Crystal, Symmetry, Theory, Result
CaMgS2, R-3m, r2SCAN meta-GGA, distance to the convex hull 28 meV atom⁻¹; cohesive energy per atom 4.47 eV per atom; ρ 2.63 g/cm^3
Nb2V3B6, Cmmm, r2SCAN meta-GGA, perceptual lightness L* 77; CIELAB a* 0.00; b* value 3; chroma (C*ab) 3
Y2Au3Zn9, Cmcm, r2SCAN meta-GGA, Y-site Vzz -0.86 ×10²¹ V/m²; yttrium electric field gradient (EFG) asymmetry parameter 0.20
TlMgMnCl5, C2/c, HSE06 hybrid DFT, calculated Eg^dir 5.27 eV; bandgap calculated with spin–orbit coupling (SOC) 4.97 eV
Sr2Mg12Al7, P-3, r2SCAN meta-GGA, ωp 4.56 eV; Fermi velocity vF (rms) 6.96 ×10⁵ m/s; resistivity–mean free path product (ρλ) 18.3 ×10⁻¹⁶ Ω m²; plasma frequency along the direction where it is lowest 3.93 eV; Drude plasma energy (maximum over directions) 5.61 eV; ρλ product along the best axis 12.7 ×10⁻¹⁶ Ω m²
ScZr5, Cmmm, r2SCAN meta-GGA, mean Bader charge on scandium atoms 1.16 e; mean Bader charge on zirconium atoms -0.22 e
K2Tl2SnBr6, C2/m, r2SCAN+rVV10, "effective mass of holes in the [101] direction 0.67 m₀; b-axis hole mass mh,b 4.6 m₀; hole effective mass along a direction 2° from [10−1] 33 m₀"
ScAm3O6, R-3, r2SCAN meta-GGA, m* of holes parallel to the (001) plane 7.5 m₀; mh* (∥ c) 26 m₀
MgP2O6, C2/c, r2SCAN meta-GGA, "mh* (∥ c) 1.4 m₀; b-axis hole mass mh,b 4.1 m₀"
kuznetsovite (Hg3(AsO4)Cl), -, r2SCAN meta-GGA, mean Bader charge on mercury atoms 0.81 e; mean Bader charge on arsenic atoms 2.78 e; mean Bader charge on oxygen atoms -1.16 e; mean Bader charge on chlorine atoms -0.60 e
CaTiRuO6, P-3, HSE06 hybrid DFT, calculated Eg^dir 0.97 eV
Nb2Mn4Si5, Ibam, r2SCAN meta-GGA, average volume per atom 13.2 Å³/atom
C16H13BrOS, Cc, r2SCAN+rVV10, mean Bader charge on carbon atoms 0.01 e; mean Bader charge on hydrogen atoms 0.08 e; mean Bader charge on oxygen atoms -1.19 e; mean Bader charge on sulfur atoms 0.10 e; mean Bader charge on bromine atoms -0.11 e
MgHfCuIn, P4mm, r2SCAN meta-GGA, formation enthalpy -0.15 eV per atom
Fr2LiNbS4, P-1, r2SCAN+rVV10, Li-site Vzz -0.055 ×10²¹ V/m²; lithium electric field gradient (EFG) asymmetry parameter 0.60; magnitude of e²qQ/h at the Li site 0.053 MHz; highest ν_NQR(Li) 0.028 MHz; Nb-site Vzz 2.46 ×10²¹ V/m²; niobium electric field gradient (EFG) asymmetry parameter 0.70
BiCrPoO6, P-31c, HSE06 hybrid DFT, calculated Eg^dir 1.48 eV; bandgap calculated with spin–orbit coupling (SOC) 1.44 eV